DFT results

Formula  Symmetry  Functional  Remark  ΔH_mix relative to Ca3GeO (Imma) and Ca3GeS (Imma) [meV/atom]
Ca6Ge2SO  C2/m  r²SCAN  doubtful: the cell and its end members may not have kept one structure  36.73